Task: estimate the r²SCAN+rVV10 result for InMe3 adsorbed on AlN(10-10), with one NH2 on each top Al and one H on each top N (intact molecule, surface coverage 1.08 nm^-2).
Answer: length of the shortest adsorbate-to-surface In-N bond 2.38 angstrom and largest change in indium-carbon bond length on adsorption 0.028 angstrom

Task: estimate the hybrid DFT (HSE06) result for In-site Al paired with In-site Mg (Al_In–Mg_In) in bixbyite In2O3 (charge 0, spin 1/2, on the In site with 6 O at a mean 2.18 Å and the In site with 6 O at a mean 2.19 Å, about C1 symmetry, nucleus: In with 6 O at 2.10 to 2.26 Å, 3.93 Å from the atom with the most spin) (remark: a lower, rearranged state exists).
Answer: e²Qq/h of ¹¹⁵In 135 MHz, EFG asymmetry parameter η 0.85, N↑ − N↓ in the atom's Voronoi cell -0.001 electrons, local s-channel spin population (PAW-sphere projection) -0.001 electrons and net p-electron spin within the atom's projector augmented-wave sphere -0.001 electrons

Q: What does DD-PBE0 on HSE06 geometries give for P-site N paired with Ga-site Si (N_P–Si_Ga) in zinc-blende GaP (F-43m, #216) (charge 0, spin 1/2, about Cs symmetry, nucleus: Ga with 4 P at 2.35 to 2.41 Å, 4.07 Å from the atom with the most spin, mean of 2 alike) (remark: probably depends on the cell's size; the isotropic part lacks core polarization)?
A: The ⁶⁹Ga isotropic hyperfine coupling is 191 MHz and the anisotropic part (A∥ − a_iso)/2 of the ⁶⁹Ga hyperfine interaction is 4.50 MHz.

Q: What does DFT-PBEsol give for the band of the Si-Si stretch of Si bonded to three C and Si (mixed with the motion of the slab's own bonds; one mode per cell) at the reacting site after the step SiMe3(NMe2) → SiMe3* + NMe2* on bare buckled-dimer Si(100)-p(2×2) surface (cell area 1.2 nm²) (remark: not checked against measurements; the product may have lower forms)?
A: The infrared band strength per cell for out-of-plane polarisation is 0.1 km/mol.

Q: What does hybrid DFT (HSE06) give for C-site Au (Au_C) in Si2CN4 (Aea2, #41) (each chemical potential set to the energy per atom of the pure element) (remark: not checked against measurements)?
A: The formation energy E_f of the defect with charge 0 for a Fermi level at the top of the valence band is 6.72 eV, the formation energy E_f of the defect with charge -1 for a Fermi level at the top of the valence band is 8.74 eV, the formation energy E_f of the defect with charge -2 for a Fermi level at the top of the valence band is 11.98 eV and the formation energy E_f of the defect with charge -3 for a Fermi level at the top of the valence band is 15.62 eV.

Q: What does DFT (r2SCAN) give for a Ga atom (bonded to 5 O at 1.89 to 2.06 Å) in amorphous In-Ga-Zn oxide (In:Ga:Zn = 1:2:1) (defect-free, quenched sample 8) (remark: such values missed their lab check; a learned potential made the glass)?
A: The ⁷¹Ga quadrupole coupling constant (C_Q) is 8.7 MHz and the EFG asymmetry parameter η is 0.32.

Task: estimate the ωB97M-V/SMD//B3LYP-D4 result for transition state 3 of the SiF3-OSiH3 + OH⁻ reaction in water (Si–O scission pathway, cluster model of SiO2) (2 further explicit waters, etchant at 1 mol/L, associative path; at this point: Si-O breaks and 2 H transfers).
Answer: Si-O WBO (bond to leaving group) 0.43, IAO partial charge of the central Si 1.93 e and IAO charge on the leaving O -0.94 e

Q: What does hybrid DFT (HSE06) give for W on Ga's site with added H near the interface of amorphous SiO2 on β-Ga2O3(-201) (2.6 Å into the β-Ga2O3 from interface 1) (remark: one site in one model)?
A: The net spin polarization N↑ − N↓ in charge state +2 is 2 μB and the max. Hirshfeld spin per atom (W, q = +2) is 1.52 μB.

Q: What does DFT (r2SCAN) give for cubic SrTiO3 (Pm-3m) doped with F on 4.17% of the O sites (2.1×10²¹ cm⁻³) (periodic dopants in the neutral charge state, lattice vectors of the r2SCAN-relaxed undoped host, spin-orbit effects omitted) (remark: not checked against measurements; forms that distort the whole host were lower)?
A: The Fermi level relative to the conduction band minimum of the undoped host at the same electron concentration with a jellium background is 0.227 eV.

Q: What does DFT (r2SCAN) give for O-site N paired with O-site N (N_O–N_O) in HfZrO4 (Pc, #7) (polar orthorhombic phase, Hf and Zr in alternate (001) planes, charge +3, at a 3-fold site of O and a 4-fold site of O, C1 symmetry, atom: the other of the defect's two N, with 1 N, 1 Hf and 1 Zr as neighbours)?
A: The single-atom spring constant k_max along the stiffest direction with all other atoms clamped is 93.4 eV/Å², the intermediate principal value of the onsite force-constant tensor Φii (all other atoms clamped) is 16.5 eV/Å² and the minimum principal value of the onsite force-constant tensor Φii (all other atoms clamped) is 5.19 eV/Å².

Task: estimate the r²SCAN-D4/SMD//B3LYP-D4 result for the aqueous cleavage of the In-P bond of In(OH)2(H2O)-PH2 (a cluster model of InP) by acid hydrolysis with H3O⁺ (no further explicit waters, etchant at 1 mol/L, hydrolysis) (remark: this method missed its lab check; includes the metal's uptake of water; the metal may hold too few waters; with so few waters the separated reactants lie too high, so the etchant seems too reactive).
Answer: G_rel of the reactant complex (RC) at 25 °C, with the infinitely separated reactants set to zero -95.9 kJ mol⁻¹, ΔG_TS1 relative to infinitely separated reactants (transfer of 2 H), 25 °C 1.8 kJ mol⁻¹, Gibbs free energy of the intermediate (bond intact, no new ligand other than water on the metal) relative to the separated reactants at 25 °C -55.5 kJ mol⁻¹ and Gibbs energy ΔG of the post-reactive complex relative to the reactants at infinite separation (25 °C) -22.9 kJ mol⁻¹

Q: What does PBEsol ΔSCF on r²SCAN+rVV10 geometries give for a C atom (bonded to 3 H and Si; C-Si 1.83 Å; one of 2 alike) of intact adsorbed SiMe3Cl on bare (10-10)-oriented β-Si3N4 surface (adsorption density 0.76 nm⁻²) (remark: not checked against measurements; at best metastable, as a reacted form is lower)?
A: The C 1s binding energy shift relative to C bonded to 3 H and one Si in gas-phase SiMe3Cl is -0.05 eV.

Task: estimate the harmonic transition-state theory on r²SCAN+rVV10//rev-vdW-DF2 result for the reaction Rh(acac)(cod)* → Rh(cyclo[CH2CH2CHCHCH2CHCHCH])(acac)* + H* on Rh(111) precovered with 5.7 CO per nm² (1.57 nm² cell, acac: acetylacetonate, cod: 1,5-cyclooctadiene) (remark: the same calculation in rev-vdW-DF2 missed its lab check on clean surfaces' barriers; any barrier to entering the layer is left out; the slab's lower magnetic state isn't used; may be too fast, as any rise to the separated fragments isn't counted).
Answer: common logarithm of the reaction probability per surface collision from the gas phase at 300 °C, layer blocking not included 0.0

Task: estimate the r²SCAN+rVV10 result for iridium (100) surface, bare before adsorption, with 10.2 × 10¹⁴ Br atoms/cm² adsorbed (1.18 nm² surface cell) (remark: from a provisional projection).
Answer: ICOHP(Br-Ir), mean for added Br bonded to 1 Ir -3.24 eV and ICOBI bond index of the Br–Ir bonds, averaged over added Br with Ir coordination number 1 0.52

Task: estimate the DFT (r2SCAN) result for Zr-site La paired with Zr-site Si (La_Zr–Si_Zr) in monoclinic ZrO2 (charge -1, atom: O with 3 Zr at 2.04 to 2.16 Å, 3.2 Å from the defect).
Answer: O Bader charge q (ground state) -1.29 e and Bader charge difference Δq of O (defective minus pristine crystal) 0.07 e

Task: estimate the optB88-vdW//rev-vdW-DF2 result for adsorbed cyclo[C(CH3)N(CH3)SiN(CH3)] on Ni–Si-terminated NiSi(010) (lattice setting b < a < c) (remark: the same calculation in rev-vdW-DF2 missed its lab check).
Answer: formation energy referenced to gas-phase CH4, NH3, SiH4 and H2 2.62 eV